crystal & space group & functional & result \\
\hline
AgMnScBr6 & P-31c & r²SCAN+U+rVV10 & field gradient Vzz (Ag) -0.79 ×10²¹ V/m²; field gradient's asymmetry (Ag) 0.00; field gradient Vzz (Mn) 0.146 ×10²¹ V/m²; field gradient's asymmetry (Mn) 0.00; quadrupole coupling size (Mn) 1.17 MHz; highest NQR line (Mn) 0.350 MHz \\
La5NiPb3 & P63/mcm & r2SCAN meta-GGA & states at the Fermi level 0.78 per eV per atom \\
CuPO4 & Pnma & r2SCAN meta-GGA & r2SCAN gap without the coupling 0.10 eV \\
CaGeSn & Cmcm, orthorhombic & r2SCAN meta-GGA & field gradient Vzz (Ca) -0.96 ×10²¹ V/m²; field gradient's asymmetry (Ca) 0.44; quadrupole coupling size (Ca) 0.949 MHz; highest NQR line (Ca) 0.199 MHz; field gradient Vzz (Sn) -2.22 ×10²¹ V/m²; field gradient's asymmetry (Sn) 0.56 \\
O₆SnSrTe & P3̄1c, trigonal & r²SCAN + spin-orbit coupling & valence spin splitting 0.00 meV; valence spin splitting coefficient α 0.00 eV Å; conduction spin splitting 0.00 meV; conduction spin splitting coefficient α 0.00 eV Å \\
Ba₃Fe₂O₉Ti & P3̄m1, trigonal & r²SCAN+U shifted to the HSE06 gap & refractive index at 589 nm (across c) 4.04; refractive index at 589 nm (along c) 4.07 \\
MnTi(BO3)2 & R-3 & r²SCAN+U & hole mass (in the ab plane) 2.7 m_e; hole mass (along c) 3.9 m_e \\
AlS₄ScZn & Imma, orthorhombic & r2SCAN meta-GGA & elastic constant (C11) 149 GPa; elastic constant (C12) 39.2 GPa; elastic constant (C13) 65.9 GPa; elastic constant (C22) 154 GPa; elastic constant (C23) 71.0 GPa; elastic constant (C33) 123 GPa \\